According to r²SCAN+rVV10, Sn4Bi2Sb [R-3m] has a lightness in the CIE L*a*b* color space of 96, an a* of 0.00, a colour coordinate b* of 0.00 and a C* of 0.00.

According to r²SCAN, LaScPd2Si2 [P-3m1] has a lightness in the CIE L*a*b* color space of 71, an a* of 0.00, a colour coordinate b* of -2 and a C* of 2.

At the r²SCAN+rVV10 level, Y8Si3PTe3 [R-3m] shows a lightness in the CIE L*a*b* color space of 65, an a* of 9, a colour coordinate b* of 0.00 and a C* of 9.

According to r²SCAN, AgZn3Al [Cm] has a lightness in the CIE L*a*b* color space of 92, an a* of -1, a colour coordinate b* of 4 and a C* of 4.

According to r²SCAN, PdSn3 [Cmcm] has a lightness in the CIE L*a*b* color space of 88, an a* of 0.00, a colour coordinate b* of 1 and a C* of 1.

At the r²SCAN level, Sc4NSe3 [Cmmm] shows a lightness in the CIE L*a*b* color space of 60, an a* of 1, a colour coordinate b* of 6 and a C* of 6.

According to r²SCAN, Ag5In2Sn [I4/mmm] has a lightness in the CIE L*a*b* color space of 91, an a* of -2, a colour coordinate b* of 2 and a C* of 2.

At the r²SCAN level, AuSi [Cmcm] shows a lightness in the CIE L*a*b* color space of 74, an a* of -2, a colour coordinate b* of -3 and a C* of 4.